cuprite (Cu2O), Cl-H pair (Cl_O–H_i), charge 0, C1 symmetry, local vibrational mode: the 2nd highest of 3 by PBEsol at r2SCAN's lattice (remark: the structure may be metastable in r2SCAN; may depend on the cell's size and k-points) => harmonic wavenumber 1309 cm-1